* Rh(CH2CHCH2)2* + H* → Rh(CH2CHCH2)* + CH3CHCH2* on Rh(100): optB88-vdW//rev-vdW-DF2 (remark: this method puts whole depositions too far uphill) ΔEr (each adsorbed species calculated separately) 0.20 eV
* Si(100)-(2×1), with one Br on each dimer atom, etch step (*Si)2SiBr2 + H2O(g) → (*Si)SiBr2(OH) + *SiH (H2O breaking the Si-Si back bond; once the site has reacted with 1 Br2), 1.18 nm² cell: HSE06-D3(BJ)//r²SCAN+rVV10 with a ωB97M-V cluster correction (remark: not checked against measurements; includes the strain of a crowded layer; one ligand starts as a bridge to another atom; other bonds change too) ΔE (separated reactants → product) -1.62 eV